C₃Mo₄ in R3m, neutral molybdenum vacancy (V(Mo)) (site 2 of 4), simulation box of 28 atoms
functional: DFT (PBEsol)
remark: doubtful: the average over energy may be far from the value at the Fermi level itself, and can even change the other way
DOS within ~0.4 eV of EF: 0.479 states/eV per atom

Al₈Au(001) surface in I4/mmm, t_film = 4.0 Å
functional: hybrid DFT (HSE06)
electron work function: 4.45 eV

Heusler AlPd₂Ti
functional: optB86b-vdW
remark: doubtful: it includes the strain energy of another functional's geometry
ΔHf: -0.76 eV/atom

HfSi₂TaW₂ in Fmm2, neutral tantalum-on-tungsten antisite defect (Ta(W)), vs. pure elements, 36 atoms/cell
functional: PET-MAD-S 1.6 (machine-learned potential)
ΔEf: -0.75 eV